compound	symmetry	method	result
MnFe$_3$Rh$_4$O$_{12}$	P$\bar{6}$m2	r2SCAN+U	stabilization energy of the most stable spin configuration found, collinear or not, relative to the trial's own configuration 19.6 meV per magnetic atom; non-collinear energy gain ΔE at fixed cell and atomic positions 20.9 meV per magnetic atom; angle between the nearest non-collinear spins 120 deg; stabilisation energy of non-collinear magnetic order with respect to the lowest-energy collinear order 18.6 meV per magnetic atom; stabilisation energy of non-coplanar magnetic order with respect to the lowest-energy planar or collinear order 0.0 meV per magnetic atom; ΔE = E(FM) − E(lowest order, noncollinear included) 218 meV per magnetic atom
Cu3Mg4Fe3Sb2O15	P-62m	r2SCAN+U	stabilization energy of the most stable spin configuration found, collinear or not, relative to the trial's own configuration 20.7 meV per magnetic atom; non-collinear energy gain ΔE at fixed cell and atomic positions 23.6 meV per magnetic atom; angle between the nearest non-collinear spins 120 deg; stabilisation energy of non-collinear magnetic order with respect to the lowest-energy collinear order 20.7 meV per magnetic atom; stabilisation energy of non-coplanar magnetic order with respect to the lowest-energy planar or collinear order 0.0 meV per magnetic atom; ΔE = E(FM) − E(lowest order, noncollinear included) 292 meV per magnetic atom
FeMoO3	C2/m	r2SCAN+U	stabilization energy of the most stable spin configuration found, collinear or not, relative to the trial's own configuration 10.3 meV per magnetic atom; non-collinear energy gain ΔE at fixed cell and atomic positions 6.0 meV per magnetic atom; angle between the nearest non-collinear spins 103 deg; stabilisation energy of non-collinear magnetic order with respect to the lowest-energy collinear order 10.3 meV per magnetic atom; stabilisation energy of non-coplanar magnetic order with respect to the lowest-energy planar or collinear order 0.0 meV per magnetic atom; ΔE = E(FM) − E(lowest order, noncollinear included) 234 meV per magnetic atom
Fe3RhO6	Cm	r2SCAN+U	stabilization energy of the most stable spin configuration found, collinear or not, relative to the trial's own configuration 3.7 meV per magnetic atom; non-collinear energy gain ΔE at fixed cell and atomic positions 8.0 meV per magnetic atom; angle between the nearest non-collinear spins 144 deg; stabilisation energy of non-collinear magnetic order with respect to the lowest-energy collinear order 3.7 meV per magnetic atom; stabilisation energy of non-coplanar magnetic order with respect to the lowest-energy planar or collinear order 0.0 meV per magnetic atom; ΔE = E(FM) − E(lowest order, noncollinear included) 202 meV per magnetic atom
CuFeSc$_2$O$_5$	P6$_3$/mmc	r2SCAN+U	stabilization energy of the most stable spin configuration found, collinear or not, relative to the trial's own configuration 16.3 meV per magnetic atom; non-collinear energy gain ΔE at fixed cell and atomic positions 21.4 meV per magnetic atom; angle between the nearest non-collinear spins 120 deg; stabilisation energy of non-collinear magnetic order with respect to the lowest-energy collinear order 16.3 meV per magnetic atom; stabilisation energy of non-coplanar magnetic order with respect to the lowest-energy planar or collinear order 0.0 meV per magnetic atom; ΔE = E(FM) − E(lowest order, noncollinear included) 253 meV per magnetic atom
Pb$_2$Cu$_2$O$_7$	Fd$\bar{3}$m	r2SCAN+U	stabilization energy of the most stable spin configuration found, collinear or not, relative to the trial's own configuration 0.0 meV per magnetic atom; non-collinear energy gain ΔE at fixed cell and atomic positions 0.0 meV per magnetic atom; stabilisation energy of non-collinear magnetic order with respect to the lowest-energy collinear order 0.0 meV per magnetic atom; stabilisation energy of non-coplanar magnetic order with respect to the lowest-energy planar or collinear order 0.0 meV per magnetic atom; ΔE = E(FM) − E(lowest order, noncollinear included) 51 meV per magnetic atom; magnetization allowing for noncollinear spins 0.00 T
BaGeIrO$_6$	P312	r2SCAN	stabilization energy of the most stable spin configuration found, collinear or not, relative to the trial's own configuration 5.6 meV per magnetic atom; non-collinear energy gain ΔE at fixed cell and atomic positions 4.5 meV per magnetic atom; angle between the nearest non-collinear spins 120 deg; stabilisation energy of non-collinear magnetic order with respect to the lowest-energy collinear order 4.3 meV per magnetic atom; stabilisation energy of non-coplanar magnetic order with respect to the lowest-energy planar or collinear order 0.0 meV per magnetic atom; magnetization allowing for noncollinear spins 0.00 T
Cu3FeGaRh3O9	P3m1	r2SCAN+U	stabilization energy of the most stable spin configuration found, collinear or not, relative to the trial's own configuration 0.0 meV per magnetic atom; non-collinear energy gain ΔE at fixed cell and atomic positions 1.3 meV per magnetic atom; stabilisation energy of non-collinear magnetic order with respect to the lowest-energy collinear order 0.0 meV per magnetic atom; ΔE = E(FM) − E(lowest order, noncollinear included) 13 meV per magnetic atom